Computed values

When the etch step (*O)SiF3 + H2S(g) → *OH + SiF3(SH)(g) (H2S breaking the last Si-O back bond; once the site has reacted with 2 HF) on (101)-oriented α-cristobalite SiO2 with 4.9 single surface silanol groups per square nanometer (1.63 nm² cell) is calculated with r²SCAN+rVV10 (remark: charges from the smooth valence density), the Bader charge of the reacting Si atom at the transition state is 3.20 e, the Bader charge of the reacting O atom at the transition state is -1.53 e, the Bader charge of the reacting S atom at the transition state is -0.46 e and the Bader charge of the reacting H atom at the transition state is 0.52 e.